compound & space group & case & method & remark & result \\
\hline
B4 OZn & - & Au replacing Zn (Au_Zn), M_tot = 0 μ_B at q = +1, M_tot = 1 μ_B at q = 0 & HSE06 hybrid DFT & a lower electronic state was found; such values missed their lab check & E_rel (q = +1, from the q = 0 geometry) 1.10 eV; E_rel (q = 0, from the q = +1 geometry) 1.97 eV \\
elementary step H₂O* → OH* + H* on CH₂CHCH₂-covered Ru(0001) with 2.9 preadsorbed CH₂CHCH₂ per nm² & - & periodic surface cell of 1.02 square nanometres & rev-vdW-DF2 & this method missed its lab check on clean surfaces' barriers & transition-state energy relative to the adsorbed reactant 0.59 eV; reverse activation barrier from the separately adsorbed products 1.18 eV \\
4H-SiC:Be (P63mc, [Be] = 1.3×10²¹ cm⁻³, 2.78% of Si sites) & - & neutral impurity under periodic boundary conditions, hexagonal-layer site surrounded by 4 C, site-symmetry group 3m, cell held at the undoped r2SCAN lattice, without spin-orbit coupling & HSE06 on r²SCAN geometries & not checked against measurements; another form is close in energy, and other methods may prefer it; its carriers are neither clearly free nor bound & dopant-induced shift of the lowest split conduction-band-edge level in the minority spin channel 0.105 eV; minority-spin spectral weight of the lowest CBM sublevel 85 %; energy shift on doping of the second-lowest component of the split conduction band minimum in the minority-spin channel 0.304 eV; minority-spin spectral weight carried by the second-lowest level arising from the splitting of the conduction band minimum (CBM) 14 % \\
CSi & F-43m, no. 216 & N_C at the Si core of the 90° Shockley partial dislocation, Burgers vector 1/6⟨112⟩, line along ⟨110⟩, glide plane (111), core structure: glide set, with the double-period reconstruction, one defect per 12.3 Å of line & r2SCAN meta-GGA & this method missed its lab check in Si & segregation energy to the dislocation for charge state +1, sign chosen so that positive means attraction 0.36 eV \\
wurtzite GaN & - & complex formed by Be replacing Ga and Sc replacing Ga (Be_Ga–Sc_Ga), M_tot = 1 μ_B at q = 0, M_tot = 0 μ_B at q = -1 & HISS + one-dimensional multiphonon theory with HSE06 coupling & from an extrapolated curve; near or past the s-wave limit, so it only shows fast capture; such values missed their lab check badly, and real capture can be far faster & hole capture cross-section σ_p at 300 K via direct multiphonon emission, defect charge q = -1 before capture 3.2e-13 cm² \\
gaseous Cr(C6H6)(CO)2 & - & name: (benzene)dicarbonylchromium & PBE0-D3(BJ)//ωB97X-D3(BJ) & a ground state's spin is unsure & E(singlet) − E(triplet) 0.23 eV \\
amorphous Al2O3 on amorphous InGaZn4O7 & - & In atom (bonded to 4 O at 2.02 to 2.14 Å and 1 F at 2.10 Å; bonded to the added F; 2.7 Å into the amorphous InGaZn4O7 from the interface) at an O vacancy with added F (charge +1; 1.0 Å into the amorphous InGaZn4O7 from the interface) in a stack & r²SCAN ΔSCF on HSE06 geometries & atoms' shifts narrowly missed their lab check; one small model of the interface; includes a wider rearrangement of the stack & In 3d BE shift vs. the same atom without the defect 0.37 eV \\
amorphous oxide with a metal composition of In:Ga:Zn = 2:3:1 & - & O atom (neighbours Zn at 1.98 Å (which has 4 O), In at 2.11 Å (5 O), In at 2.11 Å (6 O)), pristine, quenched model 8, 1 eV broadening, energies calibrated against the measured ZnO peak & r²SCAN with a full core hole & such values missed their lab check; a learned potential made the glass & leading-edge position of the O K-edge XAS at σ_abs = 0.25 Mb 531.13 eV; O K-edge XAS intensity-weighted average energy (IWAE, 528–548 eV) 538.15 eV; O K-edge XAS peak position (1st of 5 peaks) 532.3 eV; photon energy of O K-edge absorption peak 2 of 5 535.9 eV; position of the 3rd of 5 oxygen K-edge X-ray absorption peaks 537.6 eV; O K-edge XANES peak energy (peak 4 of 5) 540.1 eV \\
additional S atom in a-WN & - & averaged over cells & r²SCAN on a learned potential's geometries & an unconverged hop may be higher; a learned potential made the glass & average hop length on the easiest percolating route 1.1 Å \\
amorphous oxide with a metal composition of In:Ga:Zn = 2:1:1 & - & Zn atom (neighbours O at 1.82, 1.95, 2.01 and 2.12 Å; nearest metal Ga at 2.83 Å; 3.87 Å from the defect) at interstitial H (charge +1; as a hydroxyl; nearest metals Zn at 2.5 Å, In at 2.5 Å, Ga at 2.7 Å, In at 2.7 Å and In at 2.9 Å) & r²SCAN ΔSCF & not checked against measurements; a learned potential made the glass; includes a lasting rearrangement of the glass; without the cell's charged background, about 0.2 eV higher per unit of positive charge & Zn 2p BE shift vs. mean Zn BE of the defect-free film -0.05 eV \\
reaction Co(iPr-dad)2* → Co(CH3CH(CH3)NCHCNCH(CH3)CH3)(iPr-dad)* + H* on Co/Si-terminated CoSi(100) precovered with 3.8 I per nm² & - & 1.56 nm² cell, iPr-dad: 1,4-diisopropyl-1,4-diazabutadiene & harmonic transition-state theory on optB88-vdW//rev-vdW-DF2 & the same calculation in rev-vdW-DF2 missed its lab check on clean surfaces' barriers; the search may have missed a lower arrangement of the layer; may be too fast, as any rise to the separated fragments isn't counted & log10 k_f(200 °C) in s⁻¹ 4.8; log10 k_f(300 °C) in s⁻¹ 6.3; log10 k_f(400 °C) in s⁻¹ 7.4 \\
rutile GeO₂ & - & Hg replacing Ge (Hg_Ge), charge 0, spin 1, about D2h symmetry, nucleus: Hg with 6 O at 2.06 to 2.08 Å, part of the defect and with the most spin & HSE06 hybrid DFT & the isotropic part lacks core polarization & ¹⁹⁹Hg isotropic hyperfine coupling constant A_iso -1324 MHz; anisotropic ¹⁹⁹Hg hyperfine constant b (A∥ = a + 2b) -21.4 MHz \\
bare rutile SnO2(110) & - & ordered monolayer of the carboxylic acid C7H6O2 (R-COOH → RCOO* + H*, R = phenyl, H* on a surface anion), 3.11 molecules per nm², 2 per cell & optB88-vdW on rev-vdW-DF2 geometries & this kind of calculation missed its lab check; sensitive to the slab's thickness; such changes were mostly too negative & ΔWF upon coating (vacuum-level offset, band bending not included) -2.23 eV \\
amorphous oxide with a metal composition of In:Ga:Zn = 2:1:3 & - & O atom (bonded to 1 In, 2 Ga and 1 Zn at 1.87 to 2.57 Å), melt-quench model no. 6, without defects & LAK on r²SCAN geometries & such values missed their lab check; a learned potential made the glass & ¹⁷O quadrupole coupling C_Q (eQV_zz/h) 3.07 MHz \\
NH-precovered Rh(211) (9.4 NH per nm²) with adsorbed NH₂ & - & periodic surface cell of 1.07 square nanometres & rev-vdW-DF2 & - & shortest adsorbate-to-substrate N–Rh bond distance 2.03 Å; longest N-H bond length in the adsorbate 1.03 Å \\
NbSi₂ & P6₂22, no. 180 & C40 structure, (0001)[-12-10] shear, all other stress components relaxed & r2SCAN meta-GGA & - & bond length d of the most stretched Si–Si pair at a shear strain of 24.5% 2.637 Å \\